Calculated properties

Task: estimate the GGA-PBEsol result for NbSi$_5$C$_6$ (space group P3m1, no. 156) (-0.8% biaxial strain parallel to (0001)).
Answer: strain normal to the (0001) plane 0.269 %

Task: estimate the rev-vdW-DF2 result for hexagonal molybdenum ditelluride (-1% biaxial strain parallel to (0001)).
Answer: strain normal to the (0001) plane 0.527 %

Q: What does GGA-PBEsol give for NaInS2 (space group R-3m) (+3% biaxial strain in the (0001) plane)?
A: The strain normal to the (0001) plane is -2.106 %.

Q: What does PBE+D3(BJ) give for ordered W$_{0.5}$Mo$_{0.5}$SSe (space group P3m1, no. 156) (+0.75% biaxial strain parallel to (0001))?
A: The strain normal to the (0001) plane is -0.269 %.